Calculated properties

Within r2SCAN+rVV10, the calcium tin selenide CaSnSe₃ (space group No. 148) is found to have a single-axis rms displacement u_rms (Ca, 298 K) of 0.120 Å, a single-axis rms displacement u_rms (Sn, 298 K) of 0.107 Å and a single-axis rms displacement u_rms (Se, 298 K) of 0.115 Å.

Within HSE06 + spin-orbit coupling, electron carriers in Zn(OH)F (zinc hydroxyfluoride) (space group No. 62) is found to have a thermopower S with 1e+18 carriers/cm³ at 900 K of -523 μV K⁻¹, a thermopower S with 1e+19 carriers/cm³ at 900 K of -326 μV K⁻¹ and a thermopower S with 1e+20 carriers/cm³ at 900 K of -146 μV K⁻¹.

Within HSE06 + spin-orbit coupling, holes in chalcopyrite lithium gallium telluride (space group No. 122) is found to have a thermopower S with 1e+18 carriers/cm³ at 900 K of 628 μV K⁻¹, a thermopower S with 1e+19 carriers/cm³ at 900 K of 431 μV K⁻¹, a thermopower S with 1e+20 carriers/cm³ at 900 K of 249 μV K⁻¹ and a thermopower S with 1e+21 carriers/cm³ at 900 K of 102 μV K⁻¹.

Rb₆O₂Se (space group No. 157) (300 K) was studied in r2SCAN+rVV10, where its 100 × F_cubic/F_harmonic at classical thermal displacements equals 27, its % of heat-carrying phonon scattering from 4ph processes equals 13 and its 100 × κ_C/(κ_P + κ_C) equals 24.